DFT results

crystal	space group	theory	calculated max. energy gap near EF [eV]	calculated E_LUMO − E_HOMO [eV]
Ba5SrO6	C2/m, no. 12	PBEsol	2.027	2.027